DFT results

| Crystal | Space group | Method | Remark | Energy of mixing from KHSe and KHS in the Cc structure [meV/atom] |
|---|---|---|---|---|
| K₄H₄SeS₃ | P1, no. 1 | WC | doubtful: it includes the strain energy of another functional's geometry | 0.209 |